Ga2S2Te [Cc], (010) surface, 13.9 Å film
functional: r2SCAN meta-GGA
ionisation energy: 5.67 eV

BiCd2O6Y [R3]
functional: MN12-SX
remark: doubtful
calculated largest spacing between adjacent energy levels near the Fermi level: 2.700 eV

AgAl6Cu3 [P3m1], silicon replacing aluminum (Si_Al) (site 2 of 6), substituted fraction x = 1/18
functional: DFT-LDA
mean density of states in a window of roughly ±0.4 eV centred on EF: 0.297 states/eV per atom

CdHg2Te6Zn3 [P31m]
functional: HSE06 hybrid DFT
calculated band gap: 1.12 eV

AsSe3Y4 [Pm-3m], lutetium replacing yttrium (Lu_Y) (next to 2 As and 4 Se), substituted fraction x = 1/16
functional: r2SCAN meta-GGA
remark: doubtful: it includes the strain energy of another functional's geometry
ΔE_sub: 0.42 eV

beta-As2Te3 [R-3m], silver replacing arsenic (Ag_As), substituted fraction x = 1/14
functional: vdW-DF-cx
remark: doubtful: it includes the strain energy of another functional's geometry
ΔE_sub: 0.55 eV

Br3NiRb (10-10) [P6_3/mmc], slab thickness = 12.5 Å
functional: r2SCAN+rVV10
remark: not the ground state
γ_surf: 0.20 J m⁻²

GaIn2SeTe2 [C2], iodine replacing selenium (I_Se), substituted fraction x = 1/5
functional: r2SCAN+D3(BJ)-ATM+SOC
mean density of states in a window of roughly ±0.4 eV centred on EF: 0.358 states/eV per atom

ordered PbS0.2Te0.8 [R-3m]
functional: DFT (PBEsol)
electron effective mass m*: 0.12 mₑ

ordered PtNiGe0.5Si0.5 [P4mm], neutral silicon vacancy (V_Si), supercell size: 24 atoms, reference: pure elements
functional: TM
remark: doubtful: it includes the strain energy of another functional's geometry
energy of formation: 3.47 eV

BaCo4P4Y (101) [P4/mmm], slab thickness = 3.5 Å
functional: HISS
mean density of states in a window of roughly ±0.2 eV centred on EF: 0.145 states/eV per atom
spin polarization near the Fermi level: 99.23 %
highest spin moment of any atom: 1.496 Bohr magnetons

MnSn4Te5 [I4]
functional: EV93
remark: not the ground state
highest spin moment of any atom: 4.295 Bohr magnetons